formula & symmetry & system & theory & remark & result \\
\hline
NiAs-type BaO & P63/mmc & -2.4% uniaxial strain along [1-100], other dimensions held & GGA-PBEsol & - & mean nearest-neighbour distance 2.671 Å; shortest Ba–X distance (X in the first shell) 2.671 Å; largest Ba–ligand distance in the first coordination shell 2.700 Å \\
SnV₂CGe₂ & I-4m2 & - & AM05 & doubtful: it includes the strain energy of another functional's geometry & formation energy from the elements 0.30 eV/atom \\
RuCoAs & P4/nmm & - & PET-OMat-S (machine-learned potential) & - & formation energy from the elements -0.07 eV/atom \\
WSTe & P63mc & - & PBE+D3(BJ) & - & G_VRH 49.08 GPa; Hill Young's modulus EH 116.0 GPa; C11 197.0 GPa; C12 33.51 GPa; C13 15.04 GPa \\